## tetragonal O4TiW(1 0 0) slab (No. 119), 5.9 Å thick film
DFT (PBE) results
E_vac − EF: 4.4 eV

## orthorhombic GaIn2PSb2(0 1 0) slab (No. 44), 20.0 Å thick film
DFT (PBE) results
E_vac − EF: 4.4 eV